Simulation summary

Fe3Pt12Al (P4/mmm), +2.25% biaxial strain in the (001) plane, other dimensions held by GGA-PBEsol => average distance from each atom to its closest neighbor 2.750 angstrom, shortest Fe–X distance (X in the first shell) 2.742 angstrom, longest Fe–X distance (X = first-shell neighbor) 2.798 angstrom